Within GGA-PBEsol, Te₂SeSO₈ [Cm] (remark: doubtful) is found to have a hole effective mass m_h* harmonically averaged over directions of 2.688 m0. Within HSE, a dilithium oxide(100) slab [P4₂/mnm] (10.7 Å thick) is found to have a computed VBM–CBM gap of 3.29 eV. Experiment gives bulk Li2O (Fm-3m) a band gap of 8.0 eV (single crystal). Within r²SCAN, a Sc₃AsTe₃(010) slab [P2₁/m] (9.9 Å thick) is found to have an electron affinity χ of 4.97 eV. A (10-10) film of CaZnPb (about 12 Å thick, with Hg for the outermost Zn) was studied in GGA-PBEsol, where its work function Φ equals 4.30 eV. PtIr₅Mo₂ [Amm2] was studied in MACE-MPA-0 (machine-learned potential), where its formation enthalpy equals -0.28 eV per atom. Within HSE, a neutral hafnium vacancy defect in TiHfSb [P4/nmm] (24-atom host supercell, chemical potentials taken from the elemental phases) (remark: doubtful: it includes the strain energy of another functional's geometry) is found to have an energy of formation of 2.03 eV. Within PBEsol+DMFT, Heusler Ni₂LiGe is found to have a largest paramagnetic-state d-shell local moment at long times of 0.095 Bohr magnetons and a largest instantaneous d-shell magnetic moment of 0.958 Bohr magnetons. Within HSE, a copper atom occupying a calcium lattice site in AlInCaF₆ [P312] (substituted fraction x = 1/6) is found to have a computed highest occupied to lowest unoccupied eigenvalue gap of 3.101 eV, a total spin moment per cell of 1 Bohr magnetons and a max. atomic spin moment m_s of 0.844 Bohr magnetons.